Sc₂SeP [R-3m]
functional: DFT (PBEsol)
volume: 18.9 Å³ per atom

CsRbNa₂ZrTiO₆ [Amm2]
functional: PBE0-1/3+SOC
volume: 16.3 Å³ per atom